First-principles data

PBEsol+D3 run on BaMgSbH (No. 129) finished: θD from elastic constants = 265.0 K
HSE12s+SOC run on Ta2AlC MAX phase (No. 194), at 5 GPa finished: cell volume per atom = 14 Å³ per atom
GGA-PBEsol run on Y5Pb2O12 (No. 12) finished: ΔHf = -2.6 eV atom⁻¹
GGA-PBEsol run on Cd2GeSe4 (No. 121) finished: average electron effective mass = 0.15 m0
PBE0-1/3 run on Zr4Pt4SnGeSi2 (Pm), -2.4% uniaxial strain along [001] finished: calculated bandgap energy = 2.4 eV
rev-vdW-DF2 run on germanium tetrahydride (No. 217) finished: median photon energy of the optical transitions = 7.817 eV
MS-PBEl run on Hf3Pt2NiAl3 (No. 189), ε_[0001] = +1.6%, uniaxial finished: DOS near EF (about ±0.2 eV) = 0.364 states/eV per atom, total energy per atom referenced to zero strain = 1.252 meV per atom
HSE12s run on Ag4CdHgSn2S4Se4 (No. 1), at 3 GPa finished: calculated bandgap energy = 1.1 eV
HSE run on Be2Sn2P3As (No. 5) finished: calculated bandgap energy = 1.5 eV
GGA-PBEsol run on Cd2TeSO8 (No. 115), at 0.5 GPa (remark: doubtful: the cell may not be fully relaxed) finished: average electron effective mass = 0.48 m0
LDA run on Ni2AgSn (No. 40), at 4 GPa finished: calculated bandgap energy = 0.0 eV
GGA-PBEsol run on Sc2TeS (R-3m), on the lattice of Y2TeS finished: DOS near EF (about ±0.2 eV) = 0.534 states/eV per atom, average band velocity magnitude at EF = 2.375 10⁵ m/s
LDA run on W2MoO6 (No. 162) (remark: doubtful: it includes the strain energy of another functional's geometry) finished: ΔHf = -2.2 eV atom⁻¹
PBEsol+U run on AgTlCoCl4 (No. 82), parallel (FM) spin order finished: cell volume per atom = 29 Å³ per atom
PET-OMAD-S (machine-learned potential) run on Pd12InSn2 (I4/m) finished: C44 = 65.34 GPa, Poisson's ratio νH in the Hill approximation = 0.373, aggregate compressional wave velocity VP = 4.500 km/s, aggregate shear-wave velocity VS = 2.026 km/s, θD from elastic constants = 273.4 K
SevenNet-l3i5 (machine-learned potential) run on Ta8Nb3 (No. 12), -3% biaxial strain parallel to (001) finished: total energy per atom referenced to zero strain = 11.95 meV per atom, direction-averaged in-plane stress σip (positive for tension) = -3.690 GPa